Computed values

Task: estimate the HSE06 result for P substituting for N (next to 2 Al and 4 Y) in Y3Sc2AlN6 in Cm (8.33% P).
Answer: computed largest gap near E_F 1.209 eV and computed occupied-unoccupied gap 1.209 eV

Task: estimate the HSE06 result for a germanium-for-indium substitution (Ge_In) in InAl5Sb6 in P3m1 (1 of 4 replaced) (remark: doubtful).
Answer: computed largest gap near E_F 0.484 eV, total spin moment m_s of the cell 0.500 μB and largest single-site spin moment (m_max) 0.079 μB

Q: What does DD-PBE0 give for a platinum-for-magnesium substitution (Pt_Mg) (6-fold site) in tetragonal Mg2TiO4 (1 of 8 replaced)?
A: The computed largest gap near E_F is 3.620 eV and the computed occupied-unoccupied gap is 3.620 eV.

Q: What does HSE06 give for an aluminum-for-gallium substitution (Al_Ga) (site 6 of 7) in InGa7PSb7 in Cm (1 of 14 replaced)?
A: The computed largest gap near E_F is 0.793 eV and the computed occupied-unoccupied gap is 0.793 eV.